uncovered (111) face of CoSi2 with a terminal silicon–cobalt–silicon trilayer, surface Co atom (bonded to H and 7 Si; 0.5 Å below the adsorbate-free surface's top heavy atom) beside reacted SiH3(NMe2) (split into C2H8NSi (on Co and Si) and H (on Co and Si)), surface coverage 0.91 nm⁻² / r2SCAN ΔSCF on r2SCAN+rVV10 geometries (remark: its lab check passed, but had no case like this; other products may be lower) / XPS chemical shift of Co 2p3/2 from the substrate component -0.09 eV / initial-state contribution to the Co 2p3/2 core-level shift relative to the substrate peak 0.05 eV / final-state relaxation term in BE(Co 2p3/2) − BE(substrate Co 2p3/2) -0.14 eV
Co(0001) (clean surface), surface Co atom (bonded to 9 Co, and to Si of the adsorbate; 0.1 Å above the adsorbate-free surface's top heavy atom; one of 2 alike) beside reacted SiHMe3 (split into C3H9Si (on Co) and H (on Co)), surface coverage 1.19 nm⁻² / PBEsol ΔSCF on r2SCAN+rVV10 geometries (remark: its lab check passed, but had no case like this; other products may be lower; about the mean of a spin-split line) / XPS chemical shift of Co 2p3/2 from the substrate component -0.19 eV